bixbyite In2O3 (Ia-3), Sn on In's site next to Zn on In's site, charge +1, spin 1/2, on the In site with 6 O at a mean 2.19 Å and the In site with 6 O at a mean 2.19 Å, about C1 symmetry, nucleus: In with 6 O at 2.12 to 2.29 Å, 4.79 Å from the atom with the most spin
functional: DFT-HSE06
remark: a lower, rearranged state exists; the isotropic part lacks core polarization
isotropic hyperfine coupling constant a_iso for ¹¹⁵In: -43.4 MHz
b(¹¹⁵In) (A∥ = a + 2b): 1.47 MHz

InP, O atom occupying a P lattice site paired with an O atom occupying a P lattice site, charge +1, spin 1/2, about Cs symmetry, nucleus: In with 1 O at 2.43 Å and 2 P at 2.62 Å, with the most spin
functional: DFT-HSE06
remark: this charge is never the stable one; the isotropic part lacks core polarization
isotropic hyperfine coupling constant a_iso for ¹¹⁵In: 4359 MHz
b(¹¹⁵In) (A∥ = a + 2b): 80.8 MHz